Calculated properties

Task: estimate the GW (G0W0 from LDA) result for YScAlN3 (space group P3m1) (+2.4% uniaxial strain along [1-100]).
Answer: computed smallest direct gap 2.379 eV

Task: estimate the GGA-PBEsol result for CuTaS3 (space group Pnma).
Answer: mean electron mass 0.77 electron masses

Q: What does PBE+D3(BJ) give for a two-dimensional (2D) nanosheet of InSe (+3% biaxial strain in its plane) (remark: doubtful)?
A: The hole mass (harmonic mean over directions) is 3.160 m_e.

Task: estimate the bond-order (force field) result for CdZn2Te3 (space group C222_1).
Answer: bulk modulus 48 GPa

Q: What does GGA-PBE give for ordered In0.5Al0.5P0.5Sb0.375As0.125 (space group R3m) (+0.5% biaxial strain in the (0001) plane)?
A: The computed band gap is 0.19 eV.

Task: estimate the HSE06@PBE result for ordered MoSe0.25Te1.75 (space group Pm) (-1.5% biaxial strain in the (001) plane).
Answer: computed band gap 1.09 eV

Task: estimate the LAK result for ordered InBr0.5I0.5 (space group Cm) (remark: doubtful: it includes the strain energy of another functional's geometry).
Answer: energy of formation -0.78 eV per atom

Q: What does optB88-vdW give for TaSnMo2Se8 (space group P-6m2)?
A: The computed band gap is 0.00 eV.

Task: estimate the r²SCAN result for Pb3NBi (space group Pm-3m).
Answer: volume 26.4 Å³ per atom

Task: estimate the GGA-PBEsol result for a two-dimensional (2D) nanosheet of ordered Mo0.25W0.75Se2 (on the lattice of MoW3S8).
Answer: hole mass (harmonic mean over directions) 0.570 m_e

Q: What does rev-vdW-DF2 give for H12CuSnN2O6 (space group P-1) (+3% biaxial strain in the (100) plane, other dimensions held)?
A: The largest spin moment on one atom is 0.572 μB, the energy relative to the unstrained cell is 2.814 meV/atom and the mean in-plane stress, positive in tension is 2.382 GPa.

Task: estimate the GGA-PBEsol result for LaYAl2O6 (space group R32) (+2.4% biaxial strain in the (0001) plane, other dimensions held) (remark: without LO-TO splitting).
Answer: top optical phonon 697 cm⁻¹

Q: What does GGA-PBE give for WGe2 (space group I4/mmm)?
A: The lowest optical phonon at the zone centre (negative if imaginary) is 159.4 cm⁻¹.

Q: What does optB88-vdW give for α-AgGaO2 (space group R-3m)?
A: The shear modulus (Hill average) is 44.76 GPa, the Young's modulus (Hill average) is 121.3 GPa, the elastic constant C11 is 226.5 GPa, the elastic constant C12 is 83.09 GPa and the elastic constant C13 is 68.34 GPa.

Q: What does rev-vdW-DF2 give for SnZnO2 (space group P4/nmm)?
A: The mean electron mass is 0.37 electron masses.

When unstrained CrO3 (Ama2) is measured, the band gap is 2.0 eV.
Q: What does DFT-LDA give for CrO3 (space group Ama2) (+3% uniaxial strain along [100])?
A: The computed smallest direct gap is 1.904 eV.